formula  space group  theory  result
Zr9Te8  Imm2  r²SCAN  shear modulus 56 GPa; Young's modulus 142 GPa
BeZn2P2  I-42d  r²SCAN  shear modulus 43 GPa; Young's modulus 111 GPa
HoB3  #26  r²SCAN  shear modulus 137 GPa; Young's modulus 323 GPa
ScTi3V4W4B8C4  #25  r²SCAN  shear modulus 201 GPa
Ti2GaN  #194  r²SCAN  shear modulus 118 GPa; Young's modulus 288 GPa
HfTa5Ni6Al6  #8  r²SCAN  shear modulus 117 GPa; Young's modulus 292 GPa
Hf3Ti3Ge2B  #189  r²SCAN  shear modulus 110 GPa; Young's modulus 266 GPa
HfRuRh2In2  P3m1  r²SCAN  shear modulus 85 GPa; Young's modulus 222 GPa
HfNiSi  #62  r²SCAN  shear modulus 115 GPa; Young's modulus 286 GPa
LuB3  Pmc21  r²SCAN  shear modulus 141 GPa; Young's modulus 334 GPa
Hf2SnO6  #136  r²SCAN  shear modulus 104 GPa; Young's modulus 270 GPa
Hf8CoSi3  P422  r²SCAN  shear modulus 77 GPa; Young's modulus 195 GPa
Nb5GaSn3  #193  r²SCAN  shear modulus 87 GPa; Young's modulus 221 GPa
Rb3LiGe9  #75  r²SCAN  shear modulus 6 GPa; Young's modulus 16 GPa
calcium plumbate  #55  r²SCAN  shear modulus 59 GPa; Young's modulus 152 GPa
double perovskite NaCa2IO6  -  r²SCAN  shear modulus 52 GPa; Young's modulus 130 GPa